{"compound": "Sn5C4Ge", "space_group": "I-4m2, tetragonal", "method": "PET-MAD-S 1.6 (machine-learned potential)", "enthalpy of formation [eV per atom]": 0.7}
{"compound": "B2PAs", "space_group": "P-4m2, tetragonal", "method": "PET-MAD-S 1.6 (machine-learned potential)", "directionally averaged lattice thermal conductivity κL at 300 K [W/m·K]": 360.9, "κph(300 K) perpendicular to the c axis [W/m·K]": 384.2, "c-axis component of the lattice thermal conductivity tensor at 300 K [W/m·K]": 314.3, "average lattice thermal conductivity of the isotopically pure crystal at 300 K [W/m·K]": 380.9}
{"compound": "LaCoRh", "space_group": "Imma, orthorhombic", "system": "in the unit cell of LaIrRh", "method": "r²SCAN", "density of states within about 0.2 eV of the Fermi energy [states/eV per atom]": 0.744, "spin polarization ratio near the Fermi energy [%]": -19.10, "maximum local spin moment [μB]": 1.645}
{"compound": "In2Al2PSb3", "space_group": "R3m, rhombohedral", "method": "PBEsol", "density of states within about 0.2 eV of the Fermi energy [states/eV per atom]": 0.052, "polycrystalline shear modulus in the Voigt-Reuss-Hill approximation [GPa]": 24.18, "VRH-averaged elastic modulus E [GPa]": 62.75, "C11 [GPa]": 84.90, "C12 [GPa]": 35.92, "C13 [GPa]": 30.45}
{"compound": "HfSi2GeO8", "space_group": "Cmm2, orthorhombic", "system": "under 4.5 GPa pressure", "method": "r2SCAN-L", "cell volume per atom [Å3/atom]": 9}
{"compound": "A15 V3Sn", "system": "under uniaxial strain of -1% in the [110] direction", "method": "PBEsol", "lowest zone-center optical phonon frequency (negative if imaginary) [cm^-1]": 87.15}
{"compound": "CaSr5As4", "space_group": "P-3m1, trigonal", "method": "PBEsol", "enthalpy of formation [eV per atom]": -1.1}
{"compound": "Al3B2As5", "space_group": "Imm2", "method": "HSE06", "computed direct band gap [eV]": 1.300}
{"compound": "oxygen", "space_group": "Cmcm, orthorhombic", "system": "under 1.5 GPa pressure", "method": "rVV10", "cell volume per atom [Å3/atom]": 11}
{"compound": "Ti8Al2BiSb", "space_group": "P-1, triclinic", "method": "N12", "enthalpy of formation [eV per atom]": -0.3}
{"compound": "HgInAlTe4", "space_group": "I-4", "method": "HSE06", "electron effective mass [m₀]": 0.14}
{"compound": "GeSi10C", "space_group": "P3m1, trigonal", "method": "r²SCAN", "remark": "without LO-TO splitting", "highest Γ-point phonon frequency [cm^-1]": 736}
{"compound": "Hf2N2Se", "space_group": "P63/mmc", "method": "RPA@r2SCAN", "enthalpy of formation [eV per atom]": -1.8}
{"compound": "CaMg7O8", "space_group": "P3m1, trigonal", "method": "r²SCAN", "Debye temperature from elastic wave velocities [K]": 535.6}
{"compound": "strontium tungstate", "space_group": "I41/a, tetragonal", "system": "in the unit cell of BaWO4", "method": "r²SCAN", "avg. NN distance rNN [Å]": 1.952, "average distance from the Sr site to its 8 nearest neighbors [Å]": 2.760}
{"compound": "KAuCl2", "space_group": "P63/mmc, hexagonal", "method": "HISS+SOC", "remark": "without LO-TO splitting", "highest Γ-point phonon frequency [cm^-1]": 362}